First-principles data

With rev-vdW-DF2, we obtain for the band of the O-H stretch of hydrogen-bonded OH bonded to two Hf (the lower in wavenumber of 2 such; one mode per cell) at the reacting site after the step O-H* + MoO2Cl2 → O-MoO2Cl* + HCl on hydroxylated monoclinic HfO2(-111) with terminal and bridging OH densities of 2.3 and 2.3 nm⁻² respectively (1.3 nm² per periodic cell) (remark: the product may have lower forms) a mean bond distance of the stretching bonds of 1.005 Å.
Calculations on Sc–N bond cleavage in Sc(OH)2(H2O)-NHSc(OH)2(H2O) (a cluster model of ScN) by H3PO4 in aqueous solution (1 M etchant, 3 more waters treated explicitly, bond from the metal to the incoming group forms first) with LC-ωPBE-D3(BJ)/SMD//B3LYP-D4 (remark: this method missed its lab check; no saddle was found, so a constrained structure stands in for it; includes the metal's uptake of water; the metal may hold too few waters; forms with a further bridge, which can be much lower, were left out) yield a TS3 free energy vs. free reactants (Sc-N bond rupture, 25 °C) of -80.1 kJ/mol.
Calculations on the second transition state in the aqueous cleavage of the Si-O bond of Si(OH)3-OAl(OH)3⁻ (a cluster model of a silicate of Al) by HF2⁻ (3 further explicit waters, etchant at 1 mol/L, associative path; at this point: 2 H transfers) with B3LYP-D4/C-PCM (remark: continuum solvation is poor at so high a charge) yield a Si(central)–O(leaving) bond length of 1.732 Å and a magnitude of the imaginary vibrational frequency of 691 cm-1.
With detailed balance with unit sticking on RPBE//rev-vdW-DF2, we obtain for SiCl2 adsorbed on Si-terminated tetragonal WSi2(112) (remark: the same calculation in rev-vdW-DF2 missed its lab check on binding energies) a log10 of the desorption rate constant in s⁻¹ at 200 °C of 2.4, a log10 of the desorption rate constant in s⁻¹ at 300 °C of 4.9 and a log10 of the desorption rate constant in s⁻¹ at 400 °C of 6.7.
With rev-vdW-DF2, we obtain for CHNH adsorbed on Al/Co-terminated CoAl(110) a shortest C–Co bond length between adsorbate and surface of 1.90 Å, a shortest C–Al bond length between adsorbate and surface of 2.42 Å, a shortest N–Al bond length between adsorbate and surface of 1.94 Å, a shortest N–Co bond length between adsorbate and surface of 2.01 Å, a d_C–H of the adsorbed species of 1.10 Å and a d_C–N of the adsorbed species of 1.39 Å.
With ωB97M-V//ωB97X-D3(BJ), we obtain for gaseous AuMe(CNMe) (name: methyl(methyl isocyanide)gold) (remark: not checked against measurements) an ionization energy without geometry relaxation of 8.41 eV, an IE_ad of 8.19 eV, an adiabatic EA of 0.05 eV and an anion vertical detachment energy of 1.06 eV.
Calculations on the O-site F dopant in low-density a-InGaZnO4 (4.75 g/cc) (parent site O, CN = 4: Ga (1.86 Å), Zn (1.96, 2.00, 2.07 Å)) with DD-PBE0 (remark: a learned potential made the glass; not checked against measurements; one site in one model) yield a (+/−) level's depth below the conduction band minimum of 0.14 eV.
Calculations on a surface O atom (bonded to H and 3 Al; donating an H bond to O; 1.3 Å below the surface's top heavy atom; one of 5 alike) of OH-terminated α-Al2O3(1-102) with terminal and bridging OH densities of 4.1 and 4.1 nm⁻², respectively with r2SCAN+rVV10 yield a r(O-H) of 1.01 Å, a shortest O–Al bond length of 1.90 Å, a longest O–Al bond length of 2.06 Å and a length of the hydrogen bond donated to oxygen, measured between H and the acceptor of 1.65 Å.
With HSE06 on r2SCAN geometries, we obtain for an extra Be atom in amorphous SiO2 (charge 0, mean over cells) (remark: not checked against measurements; a learned potential made the glass; an electronic state is unsure; a lower path may be missing) a ΔE‡ for 10 Å migration from the lowest-energy site of 4.00 eV.
With ωB97M-V/SMD//B3LYP-D4 with no outer waters and a literature proton hydration energy, we obtain for the loss of H⁺ from [TeF6(OH)]⁻ to give [TeOF6]²⁻ in aqueous solution (remark: this method missed its lab check; the method's mean absolute error on like measurements is 4.1 log units) a pK_a at 25 °C of 1.7 and a standard free energy of reaction (ΔG°_r, 25 °C) of 9.6 kJ/mol.
With r2SCAN with semicore states, we obtain for an O atom (bonded to 1 In and 2 Ga at 1.84 to 2.27 Å) in amorphous oxide with a metal composition of In:Ga:Zn = 2:3:1 (pristine, quenched model 1) (remark: such values missed their lab check; a learned potential made the glass) a NQCC C_Q for ¹⁷O of 4.31 MHz.
With r2SCAN+rVV10, we obtain for TiO2:Ca (rutile, 1 Ca_Ti + 1 V_O in 16 f.u.) (lowest arrangement found, stress-free, space group Fmm2) (remark: not checked against measurements; the rutile cell can't hold a distortion that may lower it) an effective coordination number of Ca of 6, a maximum calcium offset with respect to its site in the ideal structure of 0.15 Å and a maximum oxygen offset with respect to its site in the ideal structure of 0.40 Å.